First-principles data

At the HISS level, Tc on Zr's site in monoclinic ZrO2 (P21/c) (net spin 2 μB at charge -3 and 1 μB at charge -4, in a metastable form at charge -4) (remark: one charge is never the lowest (negative U); the spin is unsure; a lower electronic state was found; one charge would lose its carrier to a band; such barriers missed their lab check, and real ones can be far lower) shows a classical capture barrier from the configuration-coordinate curves (electron capture at charge -3) of 0.39 eV and a Marcus capture barrier (electron capture at charge -3) of 0.34 eV.